Simulation summary

[r2SCAN+rVV10] m-Hf0.5Zr0.5O2 (111) slab in vacuum (P21/c, 5 cation layers), Hf and Zr in alternate planes, with 4 × (O replaced by 2 F) on each face per 49 Å² cell (remark: not checked against measurements): mean bond length of F bound to 3 cations (inside the film) = 2.27 Å, mean Bader charge of F bound to 3 cations (inside the film) = -0.80 e
[r2SCAN+rVV10] m-ZrO2 (-111) slab in vacuum (P21/c, 2 cation layers), with 4 × (O replaced by 2 F) on each face per 44 Å² cell (remark: not checked against measurements; it may have no barrier to the lower form; only metastable): mean bond length of F bound to 3 cations (inside the film) = 2.34 Å, mean Bader charge of F bound to 3 cations (inside the film) = -0.80 e
[r2SCAN+rVV10] a free-standing (0001) film of 6 cation layers cut from wurtzite (P63mc) ZnO, 2×2 cell, with 2 × (F⁻ added on the positive face and H⁺ added on the negative face) per 36 Å² cell (remark: not checked against measurements): average M–F_3c bond length on the positive polar face = 2.15 Å, mean net Bader charge of F coordinated to 3 metal atoms at the positive polar face = -0.77 e, average M–O_4c bond length on the positive polar face = 1.98 Å, mean net Bader charge of O coordinated to 4 metal atoms at the positive polar face = -1.25 e
[r2SCAN+rVV10] m-HfO2 (-111) slab in vacuum (P21/c, 8 cation layers), with 4 × (O replaced by 2 F) on each face per 44 Å² cell (remark: not checked against measurements): mean bond length of F bound to 3 cations (inside the film) = 2.29 Å, mean Bader charge of F bound to 3 cations (inside the film) = -0.79 e